Calculated properties

When OsRbCsO$_{2}$F$_{4}$ (Cm) (ε$_{biax}$ = -3% in the (001) plane) is calculated with DFT-HSE06, the computed lowest direct bandgap is 3.152 eV.

When AlTi$_{2}$Mo (Fm$\bar{3}$m) is calculated with MS2, the density of states within about 0.2 eV of the Fermi energy is 0.672 states/eV per atom and the Fermi-surface average of v$_{F}$ is 3.171 10⁵ m/s.

We ran rev-vdW-DF2 on Mo6AlSi (Pm-3) and found that its average volume per atom is 14.9 Å^3/atom.

We ran DFT-PBEsol on InNi$_{2}$Au (F222) and found that its a-axis length is 5.393 Å, its cell parameter along the b axis is 5.396 Å, its c-axis lattice parameter is 7.822 Å, its mass density is 12.52 g/cm3, its mean NN distance is 2.696 Å and its Ni–neighbour distance averaged over the 12 closest atoms is 2.720 Å.

When MgCdSeS (Pmm2) is calculated with r2SCAN+D4, the average volume per atom is 20.2 Å^3/atom.

Experiment gives BeTe (zinc blende, F-43m) a smallest direct gap of 4.1 eV (300 K, optical reflection). When BeTe (P$\bar{3}$m1) is calculated with HSE06+D3(BJ), the computed lowest direct bandgap is 3.368 eV.

When Sn$_{2}$TaZrS$_{8}$ (C2/m) is calculated with DFT-r2SCAN, the lowest ω$_{opt}$(Γ) (< 0 if imaginary) is -36.84 1/cm.

When In4AuSb5 (Imm2) (on the lattice of In4GaSb5) is calculated with PET-OMAD-S (machine-learned potential), the lowest ω$_{opt}$(Γ) (< 0 if imaginary) is 20.67 1/cm.

We ran DFT-r2SCAN on LiF$_{2}$ (P$\bar{1}$) and found that its lowest ω$_{opt}$(Γ) (< 0 if imaginary) is 60.70 1/cm, its mean electronic dielectric constant ε$_{∞}$ is 2.200 and its orientationally averaged refractive index in the long-wavelength limit is 1.483.

When Ta$_{2}$Si (P$\bar{3}$m1) (ε$_{biax}$ = -3% in the (10$\bar{1}$0) plane) is calculated with DFT-HSE06, the lowest ω$_{opt}$(Γ) (< 0 if imaginary) is 125.8 1/cm.

When TiAuB (Cmcm) is calculated with DFT (LDA), the formation energy from the elements is -0.75 eV atom⁻¹.

When Sc6As2PSe3 (C2/m) (+2.4% uniaxial strain along [100]) is calculated with DFT-r2SCAN, the average volume per atom is 20.3 Å^3/atom.